First-principles data

According to HSE06+SOC, hole-type charge carriers in monoclinic MgCd2O3 (#9) has a thermopower at 900 K for a doping level of 1e+18 cm⁻³ of 844 μV K⁻¹, a thermopower at 900 K for a doping level of 1e+19 cm⁻³ of 646 μV K⁻¹, a thermopower at 900 K for a doping level of 1e+20 cm⁻³ of 448 μV K⁻¹ and a thermopower at 900 K for a doping level of 1e+21 cm⁻³ of 254 μV K⁻¹.

According to r²SCAN+SOC, hole-type charge carriers in trigonal YF3 (#165) has a thermopower at 900 K for a doping level of 1e+18 cm⁻³ of 824 μV K⁻¹, a thermopower at 900 K for a doping level of 1e+19 cm⁻³ of 626 μV K⁻¹, a thermopower at 900 K for a doping level of 1e+20 cm⁻³ of 428 μV K⁻¹ and a thermopower at 900 K for a doping level of 1e+21 cm⁻³ of 235 μV K⁻¹.